According to r2SCAN molecular dynamics, the O recoil in disilicon dinitride oxide (sinoite structure, axes c < b < a, bonded to 2 Si, 200-atom cell at 0 K, kicked about 3° off [100], 18° from pointing at a bonded neighbour, on a line that passes 0.5 Å from the Si atom 1.6 Å ahead, one trajectory after a recoil of 35.7 eV) has a minimum O–Si distance reached in the cell of 1.06 angstrom and a minimum Si–Si distance reached in the cell of 2.27 angstrom.